[r2SCAN+DMFT at 600 K with a fixed double counting] MgZrFe₂Co₂ in Imm2, double counting: fixed, bands: r2scan, kelvin: 600: magnetic ions' share of the states at the poorer edge of the gap by DMFT, taken as 0 if there is no gap or a wide band sets it = 0.00 %